Computed values

HfSiO4 (hafnium silicate) [I4_1/amd], Zn incorporated on the Hf sublattice, net magnetization 0 μB (q = 0), 1 μB (q = -1), metastable geometry for q = -1 | r²SCAN (remark: the spin is unsure; one charge is never the lowest (negative U); less sure for a partly filled level; such values missed their lab check) | relaxation energy (charge -1, from the geometry of charge 0): 4.63 eV